Calculated properties

BaTiO3 [Pm-3m], constrained to the PbTiO3 lattice by PBE0 => calculated band gap 4.04 eV; vs lab value: unstrained BaTiO3 (Pm-3m): band gap 3.41 eV (thermal gap from high-temperature equilibrium conductivity (above 600 C), conductivity minimum vs PO2)
GeBiSbTe4, isolated sheet by PBE => IP 5.05 eV
BiInSe2Te, isolated sheet by HSE06@PBE => calculated direct band gap 1.492 eV
1T-TiSe2 by PBE+D3(BJ) => ρ0 × λ (∥ c) 52.47 10⁻¹⁶ Ω m²
TiNbO4 [I-4m2], under uniaxial strain of +1.6% in the [110] direction by PBEsol => calculated band gap 0.00 eV
Lu2ScNb [Pmm2], constrained to the Y2ScNb lattice by LDA => average DOS within approximately ±0.2 eV of the Fermi level 1.177 states/eV per atom, mean magnitude of the group velocity on the Fermi surface 2.272 10⁵ m/s
ordered Ga0.8Al0.2N [R3m] by PBE+D3 (remark: doubtful: it includes the strain energy of another functional's geometry) => ΔHf -0.75 eV/atom
Sr2ZrRuO6 [P4/mmm], under an applied pressure of 2 GPa by PBE => average volume per atom 13.4 Å^3/atom
TmFe6Au3Al [R-3c] by PBE => ΔHf 0.09 eV/atom
ordered In0.1Ga0.1Al0.8P [Cm], constrained to the InGaAl8As10 lattice by PBE+D3(BJ) => me* 0.13 m_0
alpha-CsPbI3 [Pm-3m] by SCAN => me* 0.17 m_0
CuCr2S4 [P2/m] by SevenNet-0 (machine-learned potential) => energy difference ΔE with respect to the I41/amd phase 120.8 meV per atom